scalar-relativistic r2SCAN gives the Kr + Mo system (two neutral atoms in free space) (lowest electronic state found, spin-unrestricted) a S² expectation value at an internuclear distance of 3.5 Å of 12.